First-principles data

amorphous indium-gallium oxide (2:1 In:Ga), O atom (bonded to 3 In and 1 Ga; 3.50 Å from the defect) at interstitial H (charge -1; as a hydroxyl; nearest metals In at 2.4 Å, Ga at 2.4 Å, In at 2.6 Å, In at 2.6 Å and In at 3.1 Å) / r2SCAN meta-GGA (remark: such values missed their lab check; a learned potential made the glass; metals trap two of the electrons, and in HSE06 such forms are almost never as stable as charge +1; includes a lasting rearrangement of the glass) / nuclear quadrupole coupling constant C_Q of ¹⁷O 1.85 MHz / ηQ 0.12